Simulation summary

We ran r²SCAN on a two-dimensional structure of ZrSn2S6 and found that its electron affinity is 5.64 eV.